Simulation summary

Ca2RbCsH6 (Fm-3m, #225)
functional: PBEsol
static relative permittivity: 11